Computed values

We ran r2SCAN+rVV10 on ZrTeS₂ [P2₁/m] and found that its in-plane electron mass is 0.14 mₑ, its density-of-states mass of conduction electrons is 0.57 mₑ, its 300 K effective density of conduction-band states N_C is 1.1e+19 cm⁻³, its energy offset of the second conduction band from the first is 0.46 eV, its valence-band hole effective mass is 0.45 mₑ and its hole mass m_h along the layers is 0.34 mₑ.